r²SCAN run on W at the Rh(111)/β-Si3N4(0001) coincidence interface, one solute atom per 1.56 nm², matched at 25:3 surface cells, rotated by 30°, Si3N4 strained by 2% and 2% (remark: this method missed its lab check; an idealized interface, with no sites tried inside the Si3N4; the host has moments that may be an artifact; may not be fully relaxed; includes a transfer of charge that parted faces wouldn't have) finished: solute-induced change in the work of separation per solute atom in the Rice-Wang model, solute on the Si3N4 side after fracture (negative = embrittling) = 3.61 eV, ΔW_sep (solute on the Si3N4 fracture surface) = 0.37 J/m2
r²SCAN run on interstitial N at the (211) twin boundary in θ-CuAl2, one solute atom per 0.74 nm² (remark: not checked against measurements) finished: change in Griffith work of interfacial separation per solute atom (Rice-Wang, negative if embrittling), solute kept at the site where cleavage finds it = 0.34 eV, Δ(2γ_int), solute left at its as-cleaved site = 0.07 J/m2, free-surface segregation energy from an interstitial site in bulk CuAl2 (negative if bound), solute left where the cleavage finds it = 0.12 eV
GGA-PBEsol run on S at the coincidence interface of Ir(111) with N-terminated TiN(111), one solute atom per 1.02 nm², matched at 16:13 surface cells, rotated by 13.9°, TiN strained by 0.8% and 0.8% (remark: the same calculation in r2SCAN missed its lab check; an idealized interface, with no sites tried inside the TiN) finished: solute-induced change in the work of separation per solute atom in the Rice-Wang model, solute on the TiN side after fracture (negative = embrittling) = -0.24 eV
GGA-PBEsol run on Cl at the Mo(110)/β-Si3N4(0001) coincidence interface, one solute atom per 1.05 nm², matched at 15:2 surface cells, rotated by 19.5°, Si3N4 strained by 3.6% and 1.5% (remark: the same calculation in r2SCAN missed its lab check; an idealized interface, with no sites tried inside the Si3N4; the fracture surfaces are metastable) finished: effect of solute on work of separation, per solute atom, Rice-Wang (positive = cohesion-enhancing, negative = embrittling), Mo-side fracture surface carrying the solute = -2.95 eV
RPBE run on Ti-site Ag at the (011) twin boundary in the C54 phase of TiSi2, one solute atom per 1.13 nm², with a the shortest axis and c the longest (remark: not checked against measurements; the fracture surfaces are metastable) finished: Rice-Wang embrittlement energy per solute atom, signed negative for embrittlers and positive for cohesion enhancers, solute at its lowest-energy site on either fracture surface = -1.82 eV
r²SCAN run on Pd at the Σ13 (320)[001] symmetric tilt grain boundary in fcc Cu, one solute atom per 0.69 nm² (remark: only its sign was checked against measurements) finished: change in Griffith work of interfacial separation per solute atom (Rice-Wang, negative if embrittling), solute kept at the site where cleavage finds it = 0.31 eV, Δ(2γ_int), solute left at its as-cleaved site = 0.07 J/m2
r²SCAN run on P at the Rh(111)/α-quartz SiO2(0001) coincidence interface with O-terminated SiO2, one solute atom per 0.81 nm², matched at 13:4 surface cells, rotated by 13.9°, SiO2 strained by -1.5% and -1.5% (remark: this method missed its lab check; an idealized interface, with no sites tried inside the SiO2; a lower, rearranged form isn't counted; the host has moments that may be an artifact; the fracture surfaces are metastable; the bare oxygen-rich face may have a lower form) finished: effect of solute on work of separation, per solute atom, Rice-Wang (positive = cohesion-enhancing, negative = embrittling), Rh-side fracture surface carrying the solute = -0.93 eV, change in the Griffith work of interfacial separation due to the solute (solute on the Rh fracture surface) = -0.18 J/m2
GGA-PBEsol run on interfacial O in the Mo(110)/Al2O3(0001) coincidence interface (alpha polymorph of Al2O3, Al-terminated), one solute atom per 0.77 nm², matched at 11:4 surface cells, rotated by 7.1°, Al2O3 strained by 2.4% and -3.9% (remark: the same calculation in r2SCAN missed its lab check; an idealized interface, with no sites tried inside the Al2O3; the cell's two interfaces act on each other across the thin layer) finished: effect of solute on work of separation, per solute atom, Rice-Wang (positive = cohesion-enhancing, negative = embrittling), Mo-side fracture surface carrying the solute = 0.11 eV